Simulation summary

Within r²SCAN+rVV10, CaLa2N (R3m, #160) is found to have a colour CIELAB (L*) of 71, a colour CIELAB (a*) of 3, a colour CIELAB (b*) of 14 and a colour CIELAB (C*) of 15.